Computed values

| crystal | case | functional | MLIP energy barrier for chlorine migration via the vacancy mechanism [eV] | MLIP migration energy for three-dimensional vacancy-mediated Cl diffusion [eV] |
|---|---|---|---|---|
| alpha-cesium chloride | ion: Cl, by: vacancy | the learned potential PET-MAD (on structures that it relaxed and DFT didn't) | 0.55 | 0.55 |